First-principles data

According to r2SCAN on HSE06 geometries, a Si-for-Ga substitution paired with an O-for-As substitution in zinc-blende GaAs (charge -1, spin 1/2, about Cs symmetry, nucleus: Ga with 3 As at 2.53 to 2.69 Å and 1 Ga at 2.84 Å, with the most spin, mean of 2 alike) (remark: this charge is never the stable one) has a local spin population from Voronoi analysis of 0.187 electrons.
At the rev-vdW-DF2 level, the dissociation of adsorbed HCO into adsorbed CH and O on Ir(100) shows a dTS(C-O), breaking bond of 1.99 Å, a magnitude of the TS imaginary frequency with the slab atoms held fixed of 425 cm-1, a net adsorbate charge at the transition state from Bader analysis of -0.82 e and a ZPVE correction to the forward barrier height of -0.05 eV.
At the r2SCAN+rVV10 level, one NH3 molecule in amorphous GeSe2 (at one cell's bottleneck, centred 2.26 Å from the nearest atom of the undisturbed glass, closest contact H to Se 2.66 Å, at the transition state) (remark: a learned potential made the glass; one of the path's saddles is unconfirmed, so the barrier may be too low; a lower path may be missing) shows a total Bader charge of the molecule of 0.00 e, a length of the molecule's longest bond of 1.020 Å, a largest shift in position of a host atom of 0.92 Å and a host strain energy of 0.37 eV.
According to HSE06 on r2SCAN geometries, an O atom (bonded to 3 In and 1 Zn; 2.91 Å from the defect) at interstitial H (charge -1; as H on metal; nearest metals In at 1.9 Å, In at 2.0 Å, Zn at 2.9 Å, In at 3.1 Å and In at 3.1 Å) in a-InZnO (In:Zn = 2:1) (remark: such values missed their lab check; a learned potential made the glass; usually not the lowest form at this charge) has a ¹⁷O NMR quadrupolar coupling parameter C_Q of -2.40 MHz.
At the PBEsol level, the band of the symmetric Hf-Cl stretch of Cl bonded to Hf (one mode per cell) at the reacting site after the step O-H* + HfCl4 → O-HfCl3* + HCl on α-quartz SiO2(0001) with 9.7 geminal SiOH/nm² (computational cell 1.4 nm² in area) (remark: the product may have lower forms) shows a mean length of the bonds involved in the stretch of 2.350 Å.
According to transition-state theory on RPBE with r2SCAN+rVV10's prefactor, a lone Bi adatom at a square-microfaceted A step on Al(111) (remark: the same calculation in r2SCAN+rVV10 missed its lab check on barriers) has a single-path rate of adatom descent at the step via the hopping mechanism at 25 °C of 450000 s⁻¹, a single-path rate of adatom descent at the step via the hopping mechanism at 100 °C of 9.2e+06 s⁻¹, a single-path rate of adatom descent at the step via the hopping mechanism at 250 °C of 2.8e+08 s⁻¹ and a single-path rate of adatom descent at the step via the hopping mechanism at 400 °C of 1.9e+09 s⁻¹.
At the r2SCAN level, an Ag-for-Mg substitution in MgO in Fm-3m (total spin moment of 1 μB in the +2 charge state and 2 μB in the +1 charge state) (remark: one charge would lose its carrier to a band; such barriers missed their lab check, and real ones can be far lower) shows an Eb,p (classical, CC diagram, q = +1 before capture) of 0.32 eV.
At the LAK on r2SCAN geometries level, an In atom (bonded to 5 O at 2.04 to 2.18 Å) in a-InZnO (In:Zn = 1:2) (defect-free, melt-quenched sample 4) (remark: such values missed their lab check, which had only other elements; a learned potential made the glass) shows a quadrupole coupling constant C_Q of ¹¹⁵In of 119 MHz.
According to r2SCAN, a Ga atom (bonded to 5 O; 2.98 Å from the defect) at interstitial H (charge -1; as a hydroxyl; nearest metals Zn at 2.5 Å, Zn at 2.6 Å, Zn at 3.0 Å, Ga at 3.0 Å and Zn at 3.2 Å) in a-GaZnO (Ga:Zn = 1:1) (remark: not checked against measurements; a learned potential made the glass; metals trap two of the electrons; without the cell's charged background, about 0.2 eV higher per unit of positive charge; with the core hole its sign may differ) has an initial-state contribution to the Ga 1s binding energy shift from the average over Ga atoms in the defect-free film of 0.17 eV and an initial-state Ga 1s core-level shift (CLS) from the same atom's binding energy in the pristine structure of -0.04 eV.
According to ωB97X-D3(BJ), an intermediate formed en route from ZrF4 and SiHCl3 to Zr(SiCl3)F3 and HF in the gas phase (singlet spin state, no reacting bonds other than Zr–F (old) and H–F (new)) has a H-F bond distance (bond that forms during the reaction) of 0.97 Å and a H-F Mayer bond order (bond formed by the reaction) of 0.81.
According to one-shot HSE06 on r2SCAN+rVV10 orbitals and geometries, a free-standing (011) slab of polar orthorhombic (Pca21) HfO2 with 8 cation layers (polar axis ∥ c, 1 O removed and 1 NH put in instead at each surface of a 37 Å² cell) (remark: not checked against measurements; includes the effect of the field from its faces' net charge; the bare film is only metastable; it may have no barrier to the lower form; only metastable) has an E_sub per O replaced by NH (referenced to the clean slab, NH3 consumed, H2O formed, negative if favored) of 0.977 eV.
According to r2SCAN, Cl on C's site next to Ga on Si's site in 4H-SiC in P63mc (4H polytype, charge -2, on the C site with 4 Si at 1.88 to 1.90 Å and the Si site with 4 C at 1.88 to 1.89 Å, atom: Ga with 3 C at 1.94 Å and 1 Cl at 2.30 Å, part of the defect) has a net Bader charge on Ga in the ground state of 1.28 e.